Computed values

When the reaction [C6H6N]* + SiH2(NEt2)2 → NEt2* + [C6H6N]SiH2(NEt2) (SiH2(NEt2)2 = bis(diethylamino)silane) at a full inhibitor layer of aniline (bound by aniline → C6H6N* + ½ H2; 5.4 per nm²) on bare Cu(111) slab (1.48 nm² cell, gas at 10 Pa) is calculated with transition-state theory on rev-vdW-DF2//r²SCAN+rVV10 (remark: not checked against measurements; a higher saddle may lie on the way; a surface atom is drawn up, over an unknown barrier; an unconfirmed saddle; the top may be a constrained point on the way into the layer; with estimated vibrations), the lg(k/s⁻¹) for the reaction starting from the adsorbed state, 250 °C is -11.9.